Q: What does vdW-DF2 give for BeHg2ZnTe4 (space group R3m)?
A: The modulus of rigidity (Hill average) is 11.71 GPa, the isotropic Young's modulus in the Voigt–Reuss–Hill (VRH) scheme is 31.29 GPa, the c11 is 44.72 GPa, the c12 is 24.37 GPa, the c13 is 21.22 GPa and the c33 is 66.13 GPa.